First-principles data

r²SCAN gives AlF3 [C2/m] an ε_∞ (r2SCAN) of 1.84.
r²SCAN predicts that the (100) manganese gallium nitride surface [Pm-3m, #221] (remark: on the Mn2N side of (100), next to Mn) has an energy of dissociatively adsorbed H2 with adjacent fragments, using the r²SCAN functional of -0.38 eV and a r²SCAN transition state energy for dissociative chemisorption of H2 of 0.39 eV.